First-principles data

[r²SCAN+rVV10] short-circuited metal-insulator-metal stack (metal: W(110), insulator: wurtzite Al0.67Sc0.33N(0001)), 10 cation planes thick, ordered alloy with zigzag chains of the rarer cation, bcc W strained to fit the film, abrupt single-domain model, at the interface that the polarization points away from (remark: not checked against measurements): N_contacts/A for N(film)–W(electrode) = 18.1 per nm², shortest contact distance between film N and electrode W atoms = 2.06 Å, average N(film)–W(electrode) contact distance = 2.31 Å, N_contacts/A for Al(film)–W(electrode) = 18.1 per nm², shortest contact distance between film Al and electrode W atoms = 2.68 Å, average Al(film)–W(electrode) contact distance = 3.05 Å